DFT results

DFT (PBEsol) gives AgCuCoSn in Pmmm a volume per atom of 14 Å3/atom.